{"compound": "Ru(tmm)(CO)3 adsorbed on Ru(10-15) precovered with 8.9 NH per nm²", "system": "1.69 nm² cell, tmm: trimethylenemethane", "method": "r2SCAN+rVV10//rev-vdW-DF2", "remark": "the same calculation in rev-vdW-DF2 missed its lab check on clean surfaces; it may split as it lands", "ΔE_ads relative to the clean surface (positive = weaker adsorption) [eV]": 3.11}
{"compound": "HCOO adsorbed on the Rh(211) surface with 1.7 preadsorbed Cp ligands per nm²", "system": "lateral cell area: 1.78 nm²", "method": "RPBE//rev-vdW-DF2", "remark": "the same calculation in rev-vdW-DF2 missed its lab check on clean surfaces; the search may have missed a lower arrangement of the layer; the clean surface's cell may differ in width", "ΔE_ads relative to the clean surface (positive = weaker adsorption) [eV]": -0.01}